First-principles data

| Crystal | System | Theory | Remark | Total outer-water charge (IAO) [e] |
|---|---|---|---|---|
| [SbOF<sub>2</sub>(OH)<sub>3</sub>]²⁻ anion in water | singlet state, octahedral geometry | ωB97M-V/SMD//B3LYP-D4 with 12 explicit outer waters | - | -0.52 |
| [Fe(C<sub>3</sub>H<sub>5</sub>O<sub>3</sub>)(H<sub>2</sub>O)<sub>4</sub>]2+ (solvent: water) | octahedral, sextet, ligand bound by 1 alcohol O and 1 carboxyl O, protonated at carboxyl O; ligand, in any protonation state: L-lactate | ωB97M-V/SMD//B3LYP-D4 with 12 explicit outer waters | - | 0.65 |
| aqueous [MoCl3(OH)2(H2O)]⁻ | octahedral, triplet | ωB97M-V/SMD//B3LYP-D4 with 12 explicit outer waters | - | -0.11 |
| [CrF<sub>6</sub>]³⁻ dissolved in water | quartet state, octahedral geometry | ωB97M-V/SMD//B3LYP-D4 with 12 explicit outer waters | - | -0.70 |
| aqueous [ZrF4(H2O)4] | dodecahedral, singlet | ωB97M-V/SMD//B3LYP-D4 with 12 explicit outer waters | - | 0.21 |
| [MoOF<sub>2</sub>(OH)<sub>3</sub>]²⁻ anion in water | doublet state, octahedral geometry | ωB97M-V/SMD//B3LYP-D4 with 12 explicit outer waters | - | -0.56 |
| aqueous species Si(C<sub>6</sub>H<sub>4</sub>NO<sub>2</sub>)(OH)<sub>4</sub>⁻ | octahedral, singlet, ligand bound by 1 carboxyl O and 1 ring N; ligand, in any protonation state: picolinate | ωB97M-V/SMD//B3LYP-D4 with 12 explicit outer waters | - | -0.41 |
| aqueous species Cu(C<sub>2</sub>H<sub>3</sub>O<sub>2</sub>)(OH)⁻ | linear, singlet, ligand bound by 1 carboxyl O; ligand, in any protonation state: acetate | ωB97M-V/SMD//B3LYP-D4 with 12 explicit outer waters | - | -0.41 |
| [Ru(NH<sub>3</sub>)(OH)(H<sub>2</sub>O)<sub>4</sub>]2+ (solvent: water) | doublet state, octahedral geometry | ωB97M-V/SMD//B3LYP-D4 with 12 explicit outer waters | - | 0.51 |
| [Fe(CH<sub>3</sub>N<sub>5</sub>)(OH)(H<sub>2</sub>O)<sub>4</sub>]2+ (solvent: water) | octahedral, sextet, ligand bound by 1 ring N, protonated at ring N; ligand, in any protonation state: 5-aminotetrazolate | ωB97M-V/SMD//B3LYP-D4 with 12 explicit outer waters | - | 0.58 |
| uncharged aqueous species [Pb(HO<sub>2</sub>)(OH)(H<sub>2</sub>O)<sub>2</sub>] | seesaw, singlet, ligand bound by 1 O, protonated at O; ligand, in any protonation state: peroxide | ωB97M-V/SMD//B3LYP-D4 with 12 explicit outer waters | - | -0.20 |
| uncharged aqueous species [InF<sub>3</sub>(H<sub>2</sub>O)<sub>3</sub>] | singlet state, octahedral geometry | ωB97M-V/SMD//B3LYP-D4 with 12 explicit outer waters | - | 0.19 |
| uncharged aqueous species [Sb(H<sub>3</sub>SiO<sub>4</sub>)(OH)<sub>2</sub>(H<sub>2</sub>O)] | seesaw, singlet, ligand bound by 1 O, protonated at O ×3; ligand, in any protonation state: silicate | ωB97M-V/SMD//B3LYP-D4 with 12 explicit outer waters | - | 0.00 |
| triply charged cation [Au(NH<sub>3</sub>)<sub>2</sub>(H<sub>2</sub>O)<sub>2</sub>]³⁺ in water | square planar, spin multiplicity 1 | ωB97M-V/SMD//B3LYP-D4 with 12 explicit outer waters | a structure keeps a stray imaginary mode | 0.77 |
| [Ga(C<sub>2</sub>H<sub>3</sub>N<sub>3</sub>)(OH)(H<sub>2</sub>O)<sub>4</sub>]2+ (solvent: water) | octahedral, singlet, ligand bound by 1 ring N, protonated at ring N; ligand, in any protonation state: 1,2,4-triazole | ωB97M-V/SMD//B3LYP-D4 with 12 explicit outer waters | - | 0.55 |
| aqueous species Ge(C<sub>3</sub>H<sub>2</sub>O<sub>4</sub>)(OH)<sub>3</sub>(H<sub>2</sub>O)⁻ | octahedral, singlet, ligand bound by 2 carboxyl O; ligand, in any protonation state: malonate | ωB97M-V/SMD//B3LYP-D4 with 12 explicit outer waters | - | -0.21 |
| [MoF<sub>5</sub>(H<sub>2</sub>O)]²⁻ anion in water | quartet state, octahedral geometry | ωB97M-V/SMD//B3LYP-D4 with 12 explicit outer waters | - | -0.32 |
| uncharged aqueous species [TiCl(OH)<sub>3</sub>(H<sub>2</sub>O)<sub>2</sub>] | singlet state, octahedral geometry | ωB97M-V/SMD//B3LYP-D4 with 12 explicit outer waters | - | 0.25 |
| aqueous [ReO2(O2)(OH)(H2O)] | roughly octahedral, singlet, ligand bound by 2 O; ligand, in any protonation state: peroxide | ωB97M-V/SMD//B3LYP-D4 with 12 explicit outer waters | a species may have a lower form; a species often fell apart among outer waters | 0.21 |
| [FeCl(H<sub>2</sub>O)<sub>5</sub>]2+ (solvent: water) | octahedral sextet, five unpaired electrons | ωB97M-V/SMD//B3LYP-D4 with 12 explicit outer waters | - | 0.83 |
| uncharged aqueous species [Zr(C<sub>2</sub>O<sub>4</sub>)<sub>2</sub>(H<sub>2</sub>O)<sub>4</sub>] | square antiprismatic, singlet, ligand bound by 4 carboxyl O; ligand, in any protonation state: oxalate | ωB97M-V/SMD//B3LYP-D4 with 12 explicit outer waters | - | 0.50 |
| aqueous species RuF(H2O)5²⁺ | doublet state, octahedral geometry | ωB97M-V/SMD//B3LYP-D4 with 12 explicit outer waters | - | 0.78 |
| aqueous species WO<sub>2</sub>(C<sub>2</sub>H<sub>4</sub>NO<sub>2</sub>)(OH)<sub>2</sub>⁻ | octahedral, singlet, ligand bound by 1 amine N and 1 carboxyl O; ligand, in any protonation state: glycinate | ωB97M-V/SMD//B3LYP-D4 with 12 explicit outer waters | - | -0.21 |
| aqueous [Al(C6H4NO2)(H2O)4]²⁺ | octahedral, singlet, ligand bound by 1 carboxyl O and 1 ring N; ligand, in any protonation state: picolinate | ωB97M-V/SMD//B3LYP-D4 with 12 explicit outer waters | - | 0.63 |
| aqueous [MoOF(OH)4]²⁻ | octahedral, doublet | ωB97M-V/SMD//B3LYP-D4 with 12 explicit outer waters | - | -0.59 |
| [Fe(C<sub>3</sub>H<sub>6</sub>NO<sub>3</sub>)(H<sub>2</sub>O)<sub>4</sub>]2+ (solvent: water) | octahedral, sextet, ligand bound by 1 alcohol O and 1 carboxyl O, protonated at amine N; ligand, in any protonation state: L-serinate | ωB97M-V/SMD//B3LYP-D4 with 12 explicit outer waters | - | 0.50 |
| [In(C<sub>2</sub>H<sub>7</sub>O<sub>7</sub>P<sub>2</sub>)(H<sub>2</sub>O)<sub>4</sub>]2+ (solvent: water) | octahedral, singlet, ligand bound by 2 phosphoryl O, protonated at alcohol O and phosphoryl O ×3; ligand, in any protonation state: 1-hydroxyethane-1,1-diphosphonate | ωB97M-V/SMD//B3LYP-D4 with 12 explicit outer waters | - | 0.89 |
| [Zn(CH<sub>4</sub>N<sub>2</sub>O)(H<sub>2</sub>O)<sub>5</sub>]2+ (solvent: water) | octahedral, singlet, ligand bound by 1 carbonyl O; ligand, in any protonation state: urea | ωB97M-V/SMD//B3LYP-D4 with 12 explicit outer waters | - | 0.47 |
| [Zn(C<sub>3</sub>H<sub>4</sub>N<sub>2</sub>)(H<sub>2</sub>O)<sub>5</sub>]2+ (solvent: water) | octahedral, singlet, ligand bound by 1 ring N, protonated at ring N; ligand, in any protonation state: pyrazole | ωB97M-V/SMD//B3LYP-D4 with 12 explicit outer waters | - | 0.53 |
| aqueous [La(HO2)(H2O)7]²⁺ | capped square antiprismatic, singlet, ligand bound by 1 O and 1 OH, protonated at coordinated O; ligand, in any protonation state: peroxide | ωB97M-V/SMD//B3LYP-D4 with 12 explicit outer waters | - | 0.35 |
| [Pb(NH<sub>3</sub>)<sub>2</sub>(OH)(H<sub>2</sub>O)<sub>2</sub>]⁺(aq) | square pyramidal, singlet | ωB97M-V/SMD//B3LYP-D4 with 12 explicit outer waters | - | 0.01 |
| aqueous [Hf(C6H5O2)(OH)(H2O)5]²⁺ | dodecahedral, singlet, ligand bound by 1 phenolic O and 1 phenolic OH, protonated at coordinated phenolic O; ligand, in any protonation state: catecholate | ωB97M-V/SMD//B3LYP-D4 with 12 explicit outer waters | - | 0.64 |